Computed values

the AlBa$_4$Si$_3$ (001) surface (Pmm2) was studied in r2SCAN, where its molecular NH$_3$ adsorption energy (DFT, r2SCAN) equals -0.51 eV.